DFT results

Formula  Symmetry  Case  Functional  Result
YPt5Pd2  Pbam, No. 55  substitutional Zn on the Pd site, 1 in 8  DFT-r2SCAN  cell length a 5.650 angstrom; lattice parameter b 11.51 angstrom; lattice constant c 3.987 angstrom; average distance from the dopant site to its 12 nearest neighbors 2.839 angstrom; ΔV_atom/V_atom -0.041 %
Cu6Pd2Sn3  C2/m  -  DFT-HSE06  atomic volume 15.1 Å³ per atom